First-principles data

HfPtO4 (Cmmm), started as Cmmm; rev-vdW-DF2; lowest optical phonon at the zone centre (negative if imaginary) 107.8 cm⁻¹
cadmium mercury zinc sulfide (Cd3HgZn4S8) (No. 160); PET-OMat-S (machine-learned potential); lowest optical phonon at the zone centre (negative if imaginary) 21.24 cm⁻¹
Pb2Zn2GeO8 (No. 12); MACE-MPA-0+D3(BJ) (machine-learned potential); lowest optical phonon at the zone centre (negative if imaginary) 59.58 cm⁻¹
Au3TeSe3Br (No. 160); PET-OMat-S (machine-learned potential); lowest optical phonon at the zone centre (negative if imaginary) 22.39 cm⁻¹
manganese titanium aluminum sulfide (Mn2Ti3AlS8) (No. 166); PET-OMat-S (machine-learned potential); lowest optical phonon at the zone centre (negative if imaginary) -50.81 cm⁻¹
silver rhenium chloride (Ag2ReCl6) (No. 225); DFT (PBEsol); lowest optical phonon at the zone centre (negative if imaginary) -133.8 cm⁻¹
YTaO4 (Cmc21); DFT (PBEsol); lowest optical phonon at the zone centre (negative if imaginary) 70.22 cm⁻¹; mean electronic relative permittivity 4.874; long-wavelength refractive index (mean over directions) 2.208
Ta-Pd-Bi compound TaPd6Bi (No. 123); hybrid DFT (HSE06); lowest optical phonon at the zone centre (negative if imaginary) 57.28 cm⁻¹
Li-Rh-Ga compound Li2RhGa (No. 216); N12; lowest optical phonon at the zone centre (negative if imaginary) 196.6 cm⁻¹
Sn4H8N2S2 (No. 15); rVV10; lowest optical phonon at the zone centre (negative if imaginary) 23.78 cm⁻¹
lithium thorium arsenide (Li2ThAs2) (No. 164); PET-OMat-S (machine-learned potential); lowest optical phonon at the zone centre (negative if imaginary) 120.2 cm⁻¹
neodymium iridium arsenide (NdIrAs) (No. 109); SevenNet-l3i5 (machine-learned potential); lowest optical phonon at the zone centre (negative if imaginary) 40.69 cm⁻¹